DFT results

an S vacancy with added Cl near the interface of amorphous HfO2 on monolayer WS2, 1.5 Å into the monolayer WS2 from interface 1 | HSE06+D3(BJ) (remark: one site in one model; includes a wider rearrangement of the stack; its depth differs with its charge; this method missed its lab check) | (+1/-1) charge transition level above the VBM of monolayer WS₂ 1.50 eV | (-1/-2) charge transition level above the VBM of monolayer WS₂ 1.52 eV | (-2/-3) charge transition level above the VBM of monolayer WS₂ 2.07 eV